Computed values

monoclinic Al4 As2 In1 P3 (Cm), neutral missing phosphorus atom (v_P) (site 2 of 3), 30-site supercell | GGA-PBE (remark: doubtful) | net spin moment of the cell: 0.332 μB | largest spin moment on one atom: 0.026 μB
trigonal S1 Te1 Zn2(11-20) (P3m1), 6.1 Å slab | HSE | ionization energy: 6.16 eV
ZrSiC2 (R3m), (11-20) surface, 4.9 Å film | DFT-LDA | work function: 3.84 eV
B2 CoAl(110), 10.1 Å slab | PET-MAD-S 1.6 (machine-learned potential) | surface energy: 2.42 J/m²
C14 TaCo2 (P63/mmc) | GGA-PBE | lattice constant a: 4.765 Å | lattice constant c: 7.743 Å; vs measured: a = 4.797, c = 7.827 Å (α, MgZn2 type, X-ray diffraction)
α-GeTe(11-20), 12.5 Å slab | r²SCAN | electron affinity: 4.04 eV; vs measured: GeTe (R3m): electron affinity = 4.2 eV (2e+20 carriers per cm³, from Al-Al2O3-GeTe junction, tunnelling)
wurtzite CuCl(10-10) (P63mc), 6.6 Å slab | GGA-PBE | electron affinity: 3.99 eV
monoclinic Nb6C5 (C2/m), (110) surface, 4.5 Å film | GGA-PBE | theoretical band gap: 0.00 eV; vs measured: bulk Nb6C5 (phase not stated): band gap = 0 eV (a metal, no gap)